Computed values

[r²SCAN] Pb4GdSb3O13 in R3m: magnitude of the Sb quadrupole coupling constant = 162 MHz, maximum antimony nuclear quadrupole resonance (NQR) frequency = 48.6 MHz
[r²SCAN] Hf2CoPdCu2Al2 in P-4m2, #115: magnitude of the Co quadrupole coupling constant = 3.44 MHz, maximum cobalt nuclear quadrupole resonance (NQR) frequency = 0.735 MHz, Vzz at the Pd nucleus = -0.91 ×10²¹ V/m², EFG asymmetry parameter η at the Pd site = 0.88, magnitude of the Pd quadrupole coupling constant = 14.5 MHz, maximum palladium nuclear quadrupole resonance (NQR) frequency = 3.93 MHz
[r²SCAN] CaLaCo4B4 in P4/mmm: magnitude of the La quadrupole coupling constant = 125 MHz, maximum lanthanum nuclear quadrupole resonance (NQR) frequency = 26.7 MHz, Vzz at the Co nucleus = 2.29 ×10²¹ V/m², EFG asymmetry parameter η at the Co site = 0.23, magnitude of the Co quadrupole coupling constant = 23.2 MHz, maximum cobalt nuclear quadrupole resonance (NQR) frequency = 4.95 MHz
[r²SCAN] Rb2MgMnH6 in P-3m1: magnitude of the Mg quadrupole coupling constant = 20.8 MHz, maximum magnesium nuclear quadrupole resonance (NQR) frequency = 6.22 MHz, Vzz at the Mn nucleus = 6.76 ×10²¹ V/m², EFG asymmetry parameter η at the Mn site = 0.79, magnitude of the Mn quadrupole coupling constant = 53.9 MHz, maximum manganese nuclear quadrupole resonance (NQR) frequency = 14.8 MHz